First-principles data

compound	space group	theory	result
KAs4O6(N3)	P6/mmm	DFT-r2SCAN	electron density-of-states effective mass 0.47 m_0; CB effective density of states at 300 K 8.1e+18 per cm³; E_CB2 − E_CB1 0.41 eV; hole effective mass 2.6 m_0; DOS effective mass m*_DOS (holes) 5.3 m_0; NV (300 K) 3.1e+20 per cm³
K2Ac2PaTe6	C2/m	r2SCAN+rVV10	electron density-of-states effective mass 5.6 m_0; CB effective density of states at 300 K 3.3e+20 per cm³; energy distance to the next-lowest conduction band with the same spin orientation 0.00 eV; energy separation to the opposite-spin conduction band minimum 0.19 eV; DOS effective mass m*_DOS (holes) 15 m_0; NV (300 K) 1.5e+21 per cm³
C10H4Cl6N2	C2/c	r2SCAN with spin–orbit coupling	hole-band spin splitting 0.00 meV; valence-band spin-splitting constant 0.00 eV Å; conduction-band spin splitting Δc 0.00 meV; spin-splitting strength α in the conduction band 0.00 eV Å
PdAuZn	Cm	DFT-r2SCAN	bulk modulus B0 154 GPa